Na4Br3I in I-42m was studied in TASK (remark: doubtful), where its hole mass (harmonic mean over directions) equals 3.919 m_e.

Within vdW-DF2, InGa2BAs2P2 in Cm is found to have a hole mass (harmonic mean over directions) of 0.120 m_e.